Calculated properties

r2SCAN+rVV10 predicts that the RuAl(110) surface carrying 1.0 adsorbed fluorine atoms per nm², with no adsorbates beforehand (1.00 nm² cell) (remark: from a provisional projection; r2SCAN+rVV10's magnetism here may be an artefact) has a mean ICOHP of the intact back bonds to Al before the modification (surface Ru bonded to 1 F of the added atoms) of -1.94 eV and a mean ICOHP of the intact back bonds to Al after the modification (surface Ru bonded to 1 F of the added atoms) of -1.79 eV. r2SCAN+rVV10 gives initially unpassivated aluminum (111) surface with hydrogen adsorbed to an areal density of 4.8 atoms/nm² (0.83 nm² cell) (remark: a rebuilt layer, which a real surface needn't reach; from a provisional projection) a mean ICOHP of the intact back bonds to Al before the modification (lifted surface Al bonded to 3 H of the added atoms) of -2.22 eV and a mean ICOHP of the intact back bonds to Al after the modification (lifted surface Al bonded to 3 H of the added atoms) of -3.29 eV. r2SCAN+rVV10 gives the HF/α-Al$_2$O$_3$(0001) adsorption system (0.7 molecules nm⁻², initially clean surface) (1.37 nm² cell) (remark: from a provisional projection) a mean ICOHP of the intact back bonds to Al before the modification (surface O bonded to 1 H of the added atoms) of -5.83 eV and a mean ICOHP of the intact back bonds to Al after the modification (surface O bonded to 1 H of the added atoms) of -4.07 eV.